DFT results

When RbTmBr4 [C2/c, No. 15] is calculated with r2SCAN+rVV10, the average Bader volume of Rb is 28.7 Å^3, the average Bader volume of Tm is 14.6 Å^3 and the average Bader volume of Br is 40.8 Å^3.